crystal; space group; case; theory; remark; m_e* [m_0]
Cs2GeF2Br2Cl2; Fmmm, no. 69; -; PBEsol; -; 0.65
Mg2ZnS2Se; Cmc2_1, no. 36; -; r2SCAN; -; 0.23
BaSeAs2O8; C2/m; -; r2SCAN; -; 0.68
AlGaSbAs; Cmmm, no. 65; -; mTASK; -; 0.11
MgZn3Hf4N8; C2; -; PBEsol; doubtful: it relaxed to a cell whose proportions differ from the given one's by over 8%; 0.63
Al2Se5 (aluminum selenide); C2/m, no. 12; atomically thin sheet, number of layers: 4; r2SCAN; -; 0.26
Ag2Al2TeSe3; C2, no. 5; -; PBEsol; -; 0.11
Cs10AgAuO4Te2; I4/mmm; -; rMS-RPBEl; doubtful; 0.63
SnGe2Se2Te; Cmc2_1, no. 36; -; LDA; -; 0.27
In2Al3GaSe6 (indium aluminum gallium selenide); Cm, no. 8; -; rev-vdW-DF2; -; 0.28
CdHg2Zn2Se5 (cadmium mercury zinc selenide); R3m, no. 160; -; r2SCAN; doubtful: the gap is so narrow that the bands may be inverted; 0.04
Zn2SnSiAs4; I-42m, no. 121; -; r2SCAN+D3(BJ); doubtful; 0.15
HfSn3S4Se4; Cm, no. 8; -; TM; -; 0.45
Al3GaSbAs3; R3m, no. 160; -; LDA; -; 0.11
ordered HfS1.2Se0.8; C2/m, no. 12; -; r2SCAN+D3(BJ); doubtful; 0.58
CdZn3Se2Te2; Cm, no. 8; -; r2SCAN; -; 0.12